When Zr3Ti2Ag [P4/mmm] is calculated with EAM (force field), the bulk modulus is 106 GPa. When BaHBr2 [#6] is calculated with GGA-PBEsol, the bulk modulus is 19 GPa. We ran PET-OMat-S+D3(BJ) (machine-learned potential) on Ge3As2Sb [C2/m] and found that its bulk modulus is 38 GPa. When Ba3SrPt3 [R-3] is calculated with PET-OMat-S (machine-learned potential), the bulk modulus is 28 GPa. We ran HSE on chalcopyrite AgAlSe2 [I-42d] and found that its bulk modulus is 57 GPa. When ordered InAs0.8Sb0.2 [#82] is calculated with MACE-MPA-0 (machine-learned potential), the bulk modulus is 48 GPa. We ran SevenNet-0 (machine-learned potential) on OsRh4 [#12] and found that its bulk modulus is 262 GPa. When Sr6GeN2 [C2/m] is calculated with GGA-PBEsol, the bulk modulus is 32 GPa.